An O atom (bonded to 2 In and 2 Ga; 3.66 Å from the defect) at an O vacancy holding one H (charge +1; as H on metal; the missing O was bonded to 3 In and 1 Ga; nearest metals In at 1.9 Å, In at 2.1 Å, Ga at 2.4 Å, In at 2.4 Å and Ga at 3.3 Å) in amorphous InGaZnO4 was studied in r2SCAN (remark: such values missed their lab check; a learned potential made the glass; includes a lasting rearrangement of the glass), where its ¹⁷O quadrupole coupling constant (C_Q) equals -1.41 MHz and its η (EFG) equals 0.78.